Computed values

Calculations on Ti2Te [Cmcm, no. 63] with r²SCAN yield a field gradient Vzz (Te) of 9.14 ×10²¹ V/m² and a field gradient's asymmetry (Te) of 0.48.

With r²SCAN, we obtain for YSc3 [Pmmn, no. 59] a states at the Fermi level of 0.86 per eV per atom.

With r2SCAN+U, we obtain for V3W(PO4)6 [P1, no. 1] a formation energy of -2.4 eV per atom.

With r2SCAN+rVV10, we obtain for Cs2Mg3SnAs4 [Cm, no. 8] a states at Fermi level with spin-orbit coupling of 0.006 per eV per atom.

With r2SCAN+U+rVV10, we obtain for CsTlFe2I8 [P-3] an energy above hull of 58 meV/atom, a density of 4.64 g/cm³ and a formation energy with spin-orbit coupling of -0.578 eV/atom.

Calculations on Ru4Si3 [Pnma, no. 62] with r²SCAN yield a states at the Fermi level per eV per atom of its element (Ru 4d) of 0.54 and a states at the Fermi level per eV per atom of its element (Si 3p) of 0.096.

With HSE, we obtain for CsClF2 [Pnnm, no. 58] a calculated band gap of 5.7 eV.

Calculations on Na2GaMoF8 [Cmmm, no. 65] with r2SCAN+U shifted to the HSE06 gap yield a refractive index at long wavelengths of 1.48, an electronic permittivity of 2.18, a refractive index at 589 nm of 1.49, a birefringence at long wavelengths of 0.043, a birefringence at 589 nm of 0.045 and a Abbe number of 66.